We ran rVV10 on alpha-MoCl<sub>3</sub> and found that its minimum first-shell coordination distance d<sub>min</sub> of Cl is 2.394 Å and its d<sub>max</sub> from Cl to its first coordination shell is 2.544 Å.

When FeOCl (P2/c, no. 13) is calculated with rVV10, the minimum first-shell coordination distance d<sub>min</sub> of Cl is 2.369 Å and the d<sub>max</sub> from Cl to its first coordination shell is 2.369 Å.

When Cs<sub>4</sub>As<sub>3</sub>Cl<sub>3</sub> (Cm, no. 8) is calculated with r2SCAN, the minimum first-shell coordination distance d<sub>min</sub> of Cl is 3.315 Å and the d<sub>max</sub> from Cl to its first coordination shell is 3.624 Å.

We ran rVV10 on CdNiCl<sub>4</sub> (C2/m, no. 12) and found that its minimum first-shell coordination distance d<sub>min</sub> of Cl is 2.436 Å and its d<sub>max</sub> from Cl to its first coordination shell is 2.662 Å.

We ran PBEsol on Zn<sub>3</sub>As<sub>2</sub>S<sub>2</sub>Cl<sub>8</sub> (C2/m, no. 12) and found that its minimum first-shell coordination distance d<sub>min</sub> of Cl is 2.242 Å and its d<sub>max</sub> from Cl to its first coordination shell is 2.688 Å.

When Os2P2NCl (Pc) is calculated with LDA, the minimum first-shell coordination distance d<sub>min</sub> of Cl is 2.257 Å and the d<sub>max</sub> from Cl to its first coordination shell is 2.363 Å.

We ran PBE+D3(BJ) on HfTiCl8 (P2) and found that its minimum first-shell coordination distance d<sub>min</sub> of Cl is 2.182 Å and its d<sub>max</sub> from Cl to its first coordination shell is 2.645 Å.

We ran PBEsol on VNbAs2Cl2 (P2/m) and found that its minimum first-shell coordination distance d<sub>min</sub> of Cl is 2.378 Å and its d<sub>max</sub> from Cl to its first coordination shell is 2.486 Å.

We ran PBE on ZnGaS<sub>2</sub>Cl (P2/m, no. 10) and found that its minimum first-shell coordination distance d<sub>min</sub> of Cl is 2.714 Å and its d<sub>max</sub> from Cl to its first coordination shell is 2.714 Å.

When H4FeO2Cl2 (C2/m) is calculated with PBEsol, the minimum first-shell coordination distance d<sub>min</sub> of Cl is 2.133 Å and the d<sub>max</sub> from Cl to its first coordination shell is 2.133 Å.

When ordered Mg<sub>0.5</sub>Zn<sub>0.5</sub>Cl<sub>2</sub> (C2/m, no. 12) is calculated with PBE+D3(BJ), the minimum first-shell coordination distance d<sub>min</sub> of Cl is 2.476 Å and the d<sub>max</sub> from Cl to its first coordination shell is 2.502 Å.

When FeNiCl<sub>4</sub> (C2/m, no. 12) is calculated with rev-vdW-DF2, the minimum first-shell coordination distance d<sub>min</sub> of Cl is 2.401 Å and the d<sub>max</sub> from Cl to its first coordination shell is 2.446 Å.

When YLuCl<sub>6</sub> (C2, no. 5) is calculated with PBE+D3(BJ), the minimum first-shell coordination distance d<sub>min</sub> of Cl is 2.594 Å and the d<sub>max</sub> from Cl to its first coordination shell is 2.645 Å.

We ran PBE+D3(BJ) on HfCl<sub>4</sub> (P2/c, no. 13) and found that its minimum first-shell coordination distance d<sub>min</sub> of Cl is 2.308 Å and its d<sub>max</sub> from Cl to its first coordination shell is 2.647 Å.

We ran PBE+D3(BJ) on AuScCl<sub>4</sub> (C2/m, no. 12) and found that its minimum first-shell coordination distance d<sub>min</sub> of Cl is 2.502 Å and its d<sub>max</sub> from Cl to its first coordination shell is 2.609 Å.